First-principles data

Task: estimate the r2SCAN+rVV10 result for ordered Hg<sub>0.5</sub>Cd<sub>0.5</sub>SnSe<sub>2</sub> (C2/m, #12).
Answer: formation enthalpy -0.42 eV per atom

Q: What does HSE06 hybrid DFT give for In<sub>4</sub>Sr (I4/mmm, #139) (with the lattice vectors of KIn<sub>4</sub>) (remark: without LO-TO splitting)?
A: The highest optical phonon frequency at Γ is 153 cm-1.

Task: estimate the DFT (PBEsol) result for W3VC2Si2 (P3m1) (on the lattice of W3TiC2Si2).
Answer: DOS near E<sub>F</sub> (about ±0.2 eV) 0.576 states/eV per atom

Task: estimate the r2SCAN meta-GGA result for InAlP2 (P3m1) (+3% biaxial strain in the (0001) plane, other dimensions held).
Answer: mean nearest-neighbour distance 2.454 Å, shortest P nearest-neighbour distance 2.388 Å and longest P bond length in the first coordination shell 2.592 Å